crystal; space group; system; method; remark; result
cubic Y2O3; Ia-3; N on O's site next to Si on Y's site, charge +2, on the Y site with 6 O at 2.25 to 2.33 Å; DFT-r2SCAN; such values missed their lab check; "initial-state O 1s core-level binding energy shift relative to the pristine crystal for an atom 2.0 Å from the defect center 2.39 eV; initial-state O 1s core-level binding energy shift relative to the pristine crystal for an atom 2.4 Å from the defect center 1.43 eV; initial-state O 1s core-level binding energy shift relative to the pristine crystal for an atom 2.6 Å from the defect center 1.23 eV; initial-state O 1s core-level binding energy shift relative to the pristine crystal for an atom 2.7 Å from the defect center 1.25 eV; initial-state O 1s core-level binding energy shift relative to the pristine crystal for an atom 2.9 Å from the defect center -0.07 eV; initial-state O 1s core-level binding energy shift relative to the pristine crystal for an atom 3.4 Å from the defect center 0.47 eV"
cubic Sc2O3; -; N-for-O substitution adjacent to the H interstitial, charge 0; DFT-r2SCAN; such values missed their lab check; "initial-state O 1s core-level binding energy shift relative to the pristine crystal for an atom 2.3 Å from the defect center 0.05 eV; initial-state O 1s core-level binding energy shift relative to the pristine crystal for an atom 2.7 Å from the defect center -0.06 eV; mean initial-state O 1s binding energy shift of 2 atoms at 2.8 Å from the defect centre, relative to the pristine crystal 0.01 eV; initial-state O 1s core-level binding energy shift relative to the pristine crystal for an atom 3.1 Å from the defect center 0.03 eV; mean initial-state O 1s binding energy shift of 2 atoms at 3.2 Å from the defect centre, relative to the pristine crystal 0.01 eV"
α-quartz SiO2; P3221; Zr on Si's site next to interstitial K, charge +1; DFT-r2SCAN; such values missed their lab check; "initial-state O 1s core-level binding energy shift relative to the pristine crystal for an atom 1.6 Å from the defect center 0.63 eV; initial-state O 1s core-level binding energy shift relative to the pristine crystal for an atom 1.9 Å from the defect center 0.54 eV; initial-state O 1s core-level binding energy shift relative to the pristine crystal for an atom 2.4 Å from the defect center 0.44 eV; initial-state Si 2p core-level binding energy shift relative to the pristine crystal for an atom 2.8 Å from the defect center 0.79 eV; initial-state O 1s core-level binding energy shift relative to the pristine crystal for an atom 2.9 Å from the defect center 1.15 eV; initial-state O 1s core-level binding energy shift relative to the pristine crystal for an atom 3.0 Å from the defect center 1.09 eV"
monoclinic ZrO2; P21/c; F-for-O substitution adjacent to a Si-for-Zr substitution, charge -1, on the O site with 4 Zr at 2.15 to 2.27 Å; DFT-r2SCAN; such values missed their lab check; "initial-state O 1s core-level binding energy shift relative to the pristine crystal for an atom 3.2 Å from the defect center (higher value of 2 inequivalent site types at that distance) -0.06 eV; initial-state O 1s core-level binding energy shift relative to the pristine crystal for an atom 3.4 Å from the defect center -0.18 eV; initial-state O 1s core-level binding energy shift relative to the pristine crystal for an atom 3.5 Å from the defect center -0.18 eV; initial-state O 1s core-level binding energy shift relative to the pristine crystal for an atom 3.7 Å from the defect center -0.19 eV; initial-state O 1s core-level binding energy shift relative to the pristine crystal for an atom 4.9 Å from the defect center -0.25 eV; initial-state O 1s core-level binding energy shift relative to the pristine crystal for an atom 5.3 Å from the defect center -0.27 eV"
monoclinic HfO2; -; Ta-for-Hf substitution adjacent to the H interstitial, charge 0; DFT-r2SCAN; such values missed their lab check; "initial-state O 1s BE shift vs. pristine bulk (one atom at 3.0 Å from the defect center, lower-valued of 2 distinct environments there) -0.07 eV; initial-state O 1s core-level binding energy shift relative to the pristine crystal, averaged over 2 atoms at 3.0 Å from the defect center (higher value of 2 inequivalent site types at that distance) 0.00 eV; initial-state O 1s core-level binding energy shift relative to the pristine crystal for an atom 3.5 Å from the defect center 0.00 eV; initial-state O 1s core-level binding energy shift relative to the pristine crystal for an atom 4.4 Å from the defect center 0.10 eV"
HfZrO4; Pc; Ta-for-Hf substitution adjacent to an Y-for-Zr substitution, polar orthorhombic phase, Hf and Zr in alternate (001) planes, charge 0; DFT-r2SCAN; such values missed their lab check; "initial-state O 1s BE shift vs. pristine bulk (one atom at 3.1 Å from the defect center, lower-valued of 2 distinct environments there) -0.31 eV; initial-state O 1s core-level binding energy shift relative to the pristine crystal for an atom 3.1 Å from the defect center (higher value of 2 inequivalent site types at that distance) 0.03 eV; initial-state O 1s core-level binding energy shift relative to the pristine crystal for an atom 3.3 Å from the defect center -0.26 eV; initial-state O 1s core-level binding energy shift relative to the pristine crystal for an atom 3.5 Å from the defect center 0.07 eV; initial-state O 1s core-level binding energy shift relative to the pristine crystal for an atom 3.7 Å from the defect center 0.12 eV; initial-state O 1s BE shift vs. pristine bulk (one atom at 3.8 Å from the defect center, lower-valued of 2 distinct environments there) -0.30 eV"
rhombohedral LaAlO3; -; Hf-for-Al substitution adjacent to the La vacancy, charge -2; DFT-r2SCAN; such values missed their lab check; initial-state O 1s core-level binding energy shift relative to the pristine crystal for an atom 4.3 Å from the defect center -0.30 eV
rutile TiO2; P42/mnm; Au-for-Ti substitution, charge +1; DFT-r2SCAN; such values missed their lab check; "initial-state O 1s core-level binding energy shift relative to the pristine crystal, averaged over 4 atoms at 2.0 Å from the defect center (lower value of 2 inequivalent site types at that distance) 0.61 eV; initial-state O 1s core-level binding energy shift relative to the pristine crystal, averaged over 2 atoms at 2.0 Å from the defect center (higher value of 2 inequivalent site types at that distance) 0.67 eV; mean initial-state O 1s binding energy shift of 4 atoms at 3.5 Å from the defect centre, relative to the pristine crystal -0.01 eV; mean initial-state O 1s binding energy shift of 3 atoms at 3.6 Å from the defect centre, relative to the pristine crystal 0.00 eV; mean initial-state O 1s binding energy shift of 2 atoms at 4.1 Å from the defect centre, relative to the pristine crystal -0.09 eV"
hexagonal La2O3; P-3m1; Ge on La's site next to Zr on La's site, charge +2; DFT-r2SCAN; such values missed their lab check; "initial-state O 1s core-level binding energy shift relative to the pristine crystal for an atom 0.9 Å from the defect center 1.11 eV; initial-state O 1s core-level binding energy shift relative to the pristine crystal for an atom 2.2 Å from the defect center 0.96 eV; mean initial-state O 1s binding energy shift of 2 atoms at 2.6 Å from the defect centre, relative to the pristine crystal 0.43 eV; initial-state O 1s core-level binding energy shift relative to the pristine crystal, averaged over 2 atoms at 3.0 Å from the defect center (lower value of 2 inequivalent site types at that distance) 0.49 eV; initial-state O 1s core-level binding energy shift relative to the pristine crystal, averaged over 2 atoms at 3.0 Å from the defect center (higher value of 2 inequivalent site types at that distance) 1.14 eV; initial-state O 1s core-level binding energy shift relative to the pristine crystal for an atom 3.8 Å from the defect center 0.74 eV"